Computed values

We ran PBEsol on HfZnPN (space group R-3m) and found that its density is 8.24 g/cm³.

When KMg$_{4}$As$_{3}$ (space group R-3m, No. 166) is calculated with PBE, the volume is 25.7 Å³ per atom.